First-principles data

- Rh<sub>2</sub>TaIn [I4/mmm], (111) surface plane: r2SCAN surface energy 2.02 J/m2